According to WC, ordered Mg0.5Cd0.5Se (P-4m2, No. 115) (remark: doubtful: it includes the strain energy of another functional's geometry) has an alloy formation enthalpy from the F-43m parent compounds CdSe and MgSe of 1.959 meV/atom.